First-principles data

When the reaction OH* + APTES → C9H22NO3Si* + H2O (APTES = (3-aminopropyl)triethoxysilane) on methylated amorphous SiO2 (a model of SiOCH), with 2.8 Si-CH3 and 1.4 OH per nm² (1.45 nm² cell) is calculated with r²SCAN+rVV10 (remark: one patch of a glass that a learned potential made; the slab may have a lower form), the Bader charge of the reacting Si atom at the transition state is 3.33 e, the Bader charge of the reacting O atom at the transition state is -1.30 e, the Bader charge of the reacting N atom at the transition state is -1.44 e and the Bader charge of the reacting H atom at the transition state is 0.56 e.